trigonal V3S5Se (P3m1) | PBEsol+SOC | net moment: 0.24 μB per atom
cubic CoMn (Pm-3m) | r²SCAN+SOC | net moment: 2.04 μB per atom
orthorhombic Y2MnRe3Al4C2 (Fmmm), keeping the Y2MnFe3Al4C2 lattice | r²SCAN | net moment: 0.14 μB per atom
tetragonal VOsPt2 (P4/mmm) | MS0 | net moment: 0.15 μB per atom
antiperovskite Fe3PtN | r²SCAN | net moment: 1.75 μB per atom [expt.: saturation moment per atom = 1.58 μB (fcc)]
trigonal Mg3Mn2HgTe6 (P3m1) | mTASK (remark: not the ground state) | net moment: 0.83 μB per atom
full-Heusler VRu2Si, 5 GPa | PBEsol (remark: not the ground state) | net moment: 0.20 μB per atom
rhombohedral PbSc2RuO6 (R3), -1% biaxial strain parallel to (0001) | r²SCAN+rVV10 | net moment: 0.20 μB per atom
Ni6Au3Zn2Cu (C2/m) | rev-vdW-DF2 | net moment: 0.14 μB per atom
trigonal Fe3As2 (P-3m1), keeping the Ru3As2 lattice | HSE06 | net moment: 1.82 μB per atom
cubic TiMn2Ga (Fm-3m), -2.4% biaxial strain parallel to (001) | r²SCAN+rVV10 (remark: doubtful) | net moment: 1.10 μB per atom
orthorhombic Co4Ni (Immm) | HSE06 (remark: doubtful: the cell isn't fully relaxed) | net moment: 1.75 μB per atom
monoclinic MnSbO2I (P21/m) | HSE06 (remark: not the ground state) | net moment: 1.00 μB per atom
orthorhombic ZrVN2 (Pmma) | HISS | net moment: 0.29 μB per atom
tetragonal Fe2CoPtNi2 (P4mm), -0.8% biaxial strain parallel to (110) | HISS (remark: doubtful: it relaxed to a cell whose proportions differ from the given one's by over 8%) | net moment: 1.79 μB per atom
tetragonal FeIr3 (P4/mmm) | LDA+SOC | net moment: 0.00 μB per atom
tetragonal TiCo2Al2 (I4/mmm), 2 GPa | PBEsol+SOC | net moment: 0.50 μB per atom
triclinic MgBeCu2F8 (P-1) | r²SCAN+SOC | net moment: 0.17 μB per atom
Fe2SnGe (Fm-3m), on the lattice of Fe2AlGe | LDA | net moment: 0.00 μB per atom
cubic CrMn2Ni (Fm-3m) | LDA (remark: doubtful) | net moment: 0.92 μB per atom
monoclinic Rb4RuO4 (C2/m), +1.12% [100]/[010] shear strain | WC | net moment: 0.22 μB per atom
InFeF6 (P-1), -0.5% uniaxial strain along [11-20] | PBEsol0 | net moment: 0.00 μB per atom
MgPd3Ni2 (P-3m1) | r²SCAN+rVV10 | net moment: 0.35 μB per atom
cubic MnGa4 (Im-3m), 8 GPa | HSE06 | net moment: 0.00 μB per atom
tetragonal Sc2HfVO (P4/mmm), keeping the Sc2HfNbO lattice | r²SCAN | net moment: 0.35 μB per atom
rhombohedral Hf2Cu3Ga (R-3m) | HSE06 | net moment: 0.41 μB per atom
triclinic FeN4 (iron tetranitride) (P-1) | LAK | net moment: 0.00 μB per atom
tetragonal FePtCu2 (P4mm) | r²SCAN+rVV10 | net moment: 0.83 μB per atom
tetragonal CrFe2Pd2 (I4/mmm), 1.5 GPa | PBEsol (remark: doubtful) | net moment: 0.67 μB per atom
tetragonal Nb3Fe2Pd (P4/mmm) | LDA | net moment: 0.28 μB per atom
monoclinic PbCr2I6 (C2/m) | r²SCAN+rVV10 | net moment: 0.89 μB per atom
Ti3Te4 (R-3m) | LDA | net moment: 0.31 μB per atom